Calculated properties

Formula	Symmetry	Case	observed	Method	Largest on-site spin moment [μB]
RbPtNiF5	Imma	-	-	r²SCAN	1.740
orthorhombic Pb2FeNbO6 (lead iron niobium oxide)	No. 25	FM spin arrangement	PbFe0.5Nb0.5O3 (alloy, rhombohedral perovskite, R3): ordered moment = 2.55 μB (polycrystal, for Fe, 4.2 K, neutron diffraction)	RPBE	3.620
cubic TiMn4Fe3O12 (titanium manganese iron oxide)	No. 204	-	-	r²SCAN	3.550
monoclinic BaScMn4O7 (barium scandium manganese oxide)	No. 5	-	-	PBE+U	4.440
HgFeF5	C2/c	-	-	PBE+U	4.410
orthorhombic intermetallic BeV2In2	No. 64	-	-	GGA-PBE	0.000
Cr2AgO4	Fd-3m	-	-	r²SCAN	2.770
tetragonal Gd2GeMoO8	No. 82	-	-	PBE+U	6.840